r²SCAN+rVV10 run on Hf2Ti4In3 (C2/m), neutral O interstitial, 27-atom cell finished: average DOS within approximately ±0.4 eV of the Fermi level = 0.796 states/eV per atom
r²SCAN+rVV10 run on Ni15CoMn4 (P4/mmm, no. 123) finished: average DOS within approximately ±0.4 eV of the Fermi level = 0.679 states/eV per atom, spin polarisation near the Fermi level = -45.96 %, maximum site-projected spin moment = 3.648 μB